crystal & space group & theory & net magnetic moment μ [Bohr magnetons per atom] \\
\hline
Ag₂PaF₇ & C2/c & r2SCAN+rVV10 & 0.00 \\